Simulation summary

compound & space group & theory & energy above hull [meV/atom] & density [g/cm³] \\
\hline
K₂WBr₂Cl₄ & I4/m & r2SCAN+U+rVV10 & 0.0 & 3.77 \\